crystal; symmetry; system; theory; remark; result
AgCu; No. 166; (11-20) face, thickness t = 8.3 Å; DFT-r2SCAN; -; "mean nearest-neighbour distance 2.591 Å; height difference between the highest and lowest nuclei in the film 7.057 Å; closest atom–atom distance 2.496 Å"
K2NaSbO4; No. 82; (100) face, thickness t = 9.2 Å; DFT-PBEsol; -; "mean nearest-neighbour distance 2.122 Å; height difference between the highest and lowest nuclei in the film 7.931 Å; closest atom–atom distance 1.879 Å"
ordered PbSe0.5Te0.5; No. 129; (101) face, thickness t = 8.4 Å; DFT-HSE06; -; "mean nearest-neighbour distance 2.930 Å; height difference between the highest and lowest nuclei in the film 7.798 Å; closest atom–atom distance 2.769 Å"
NiAs-type ScTe; P63/mmc; (11-20) surface, 10.1 Å film; DFT-r2SCAN; -; "mean nearest-neighbour distance 2.870 Å; height difference between the highest and lowest nuclei in the film 8.659 Å; closest atom–atom distance 2.805 Å"
Sc2IrAl; No. 123; (110) face, thickness t = 11.6 Å; DFT-r2SCAN; -; "mean nearest-neighbour distance 2.778 Å; height difference between the highest and lowest nuclei in the film 9.519 Å; closest atom–atom distance 2.635 Å"
Zr2TaSi2; No. 127; (100) face, thickness t = 17.1 Å; DFT-r2SCAN; -; "mean nearest-neighbour distance 2.592 Å; height difference between the highest and lowest nuclei in the film 15.87 Å; closest atom–atom distance 2.434 Å"
Ca2ScO3; -; (001) film, about 10 Å thick ({110} on the underlying cubic axes), with Mg for the outermost Ca; DFT-PBEsol; -; "mean nearest-neighbour distance 2.165 Å; thickness t measured between outermost atomic centres 8.087 Å; shortest interatomic distance between a substituted site and the remainder of the film 2.191 Å"
Y2Rh3Si; P63/mmc; (10-10) surface, 4.7 Å film; DFT-r2SCAN; -; "mean nearest-neighbour distance 2.621 Å; height difference between the highest and lowest nuclei in the film 3.524 Å; closest atom–atom distance 2.454 Å"
Ba2MgSeO6; No. 225; (110) face, thickness t = 11.2 Å; DFT-HSE06; -; "mean nearest-neighbour distance 2.008 Å; height difference between the highest and lowest nuclei in the film 10.76 Å; closest atom–atom distance 1.693 Å"
ZrNi2Ge3; No. 139; (001) face, thickness t = 11.9 Å; DFT-r2SCAN; -; "mean nearest-neighbour distance 2.416 Å; height difference between the highest and lowest nuclei in the film 9.745 Å; closest atom–atom distance 2.241 Å"
NbCo2B2; No. 36; (010) face, thickness t = 14.2 Å; DFT-r2SCAN; -; "mean nearest-neighbour distance 2.028 Å; height difference between the highest and lowest nuclei in the film 12.65 Å; closest atom–atom distance 1.770 Å"
La2SeF2Cl2; No. 166; two-dimensional crystal, 2-layer; HSE06+D3; -; "mean nearest-neighbour distance 2.680 Å; thickness t measured between outermost atomic centres 18.08 Å; average interlayer distance d 10.45 Å"
FeRhCu2; No. 119; (100) face, thickness t = 3.7 Å; DFT-r2SCAN; -; "mean nearest-neighbour distance 2.491 Å; height difference between the highest and lowest nuclei in the film 2.024 Å; closest atom–atom distance 2.470 Å"
TiWB2; No. 26; (010) face, thickness t = 4.5 Å; DFT-r2SCAN; -; "mean nearest-neighbour distance 2.004 Å; height difference between the highest and lowest nuclei in the film 3.030 Å; closest atom–atom distance 1.788 Å"
LaY3In2; No. 26; (110) face, thickness t = 9.3 Å; DFT-PBEsol; -; "mean nearest-neighbour distance 3.080 Å; height difference between the highest and lowest nuclei in the film 7.665 Å; closest atom–atom distance 2.984 Å"
NaRuBi2O6; No. 14; (001) face, thickness t = 12.0 Å; DFT-HSE06; not the ground state; "mean nearest-neighbour distance 2.028 Å; height difference between the highest and lowest nuclei in the film 11.59 Å; closest atom–atom distance 1.802 Å"
Rb2PbO3; No. 62; (110) face, thickness t = 7.9 Å; DFT-HSE06; -; "mean nearest-neighbour distance 2.279 Å; height difference between the highest and lowest nuclei in the film 8.052 Å; closest atom–atom distance 2.004 Å"
Ti6C5; -; (110)-cut slab, ~9 Å thick, outermost Ti replaced by Nb; DFT-PBEsol; -; "mean nearest-neighbour distance 2.030 Å; thickness t measured between outermost atomic centres 7.792 Å; shortest interatomic distance between a substituted site and the remainder of the film 1.972 Å"
YHfP2; R-3m; (11-20) surface, 3.8 Å film; DFT-r2SCAN; -; "mean nearest-neighbour distance 2.523 Å; height difference between the highest and lowest nuclei in the film 2.184 Å; closest atom–atom distance 2.468 Å"
Hf5Ru4Ni; No. 123; (110) face, thickness t = 6.8 Å; DFT-r2SCAN; -; "mean nearest-neighbour distance 2.708 Å; height difference between the highest and lowest nuclei in the film 4.581 Å; closest atom–atom distance 2.601 Å"
MgLaCuP2; No. 156; (11-20) face, thickness t = 8.2 Å; DFT-HSE06; -; "mean nearest-neighbour distance 2.514 Å; height difference between the highest and lowest nuclei in the film 6.204 Å; closest atom–atom distance 2.360 Å"
BaSc2S3; No. 164; (11-20) face, thickness t = 9.5 Å; DFT-r2SCAN; -; "mean nearest-neighbour distance 2.626 Å; height difference between the highest and lowest nuclei in the film 8.337 Å; closest atom–atom distance 2.436 Å"
SrRh2Al2; No. 129; (100) face, thickness t = 4.3 Å; DFT-r2SCAN; -; "mean nearest-neighbour distance 2.529 Å; height difference between the highest and lowest nuclei in the film 3.857 Å; closest atom–atom distance 2.445 Å"
Ru3CuAl2; P-3m1; (10-10) surface, 14.5 Å film; DFT-r2SCAN; -; "mean nearest-neighbour distance 2.499 Å; height difference between the highest and lowest nuclei in the film 13.10 Å; closest atom–atom distance 2.430 Å"
Hf2CSe; No. 160; (11-20) face, thickness t = 6.8 Å; DFT-r2SCAN; -; "mean nearest-neighbour distance 2.293 Å; height difference between the highest and lowest nuclei in the film 5.932 Å; closest atom–atom distance 2.115 Å"
LaVN2; No. 152; (10-10) face, thickness t = 6.4 Å; DFT-PBEsol; -; "mean nearest-neighbour distance 1.959 Å; height difference between the highest and lowest nuclei in the film 5.855 Å; closest atom–atom distance 1.719 Å"
V3Mo2Rh; P4/mmm; (101) surface, 5.7 Å film; DFT-r2SCAN; -; "mean nearest-neighbour distance 2.458 Å; height difference between the highest and lowest nuclei in the film 4.371 Å; closest atom–atom distance 2.406 Å"
MgBe2Te3; No. 9; (010) face, thickness t = 18.9 Å; DFT-HSE06; -; "mean nearest-neighbour distance 2.475 Å; height difference between the highest and lowest nuclei in the film 17.10 Å; closest atom–atom distance 2.352 Å"
Ta4Ir5Zn; No. 123; (110) face, thickness t = 8.1 Å; DFT-r2SCAN; -; "mean nearest-neighbour distance 2.602 Å; height difference between the highest and lowest nuclei in the film 6.773 Å; closest atom–atom distance 2.532 Å"
Sc4AgCu2Ga; No. 166; (10-10) face, thickness t = 5.4 Å; DFT-r2SCAN; -; "mean nearest-neighbour distance 2.707 Å; height difference between the highest and lowest nuclei in the film 3.786 Å; closest atom–atom distance 2.580 Å"
Pd3Ni3Ge2Si; No. 189; (10-10) face, thickness t = 16.1 Å; DFT-r2SCAN; -; "mean nearest-neighbour distance 2.365 Å; height difference between the highest and lowest nuclei in the film 14.59 Å; closest atom–atom distance 2.285 Å"
TaTi2O6; No. 136; (001) face, thickness t = 17.9 Å; DFT-r2SCAN; -; "mean nearest-neighbour distance 1.919 Å; height difference between the highest and lowest nuclei in the film 16.45 Å; closest atom–atom distance 1.859 Å"